Computed values

compound  symmetry  functional  highest phonon frequency [cm-1]  highest longitudinal phonon frequency at gamma [cm-1]  mean phonon frequency [cm-1]  Debye temperature of the mean phonon frequency [K]  widest phonon gap [cm-1]  zero point energy [meV/atom]
ErO(OH)  P21/m  r²SCAN  3816  3816  642  1231  2951  119.3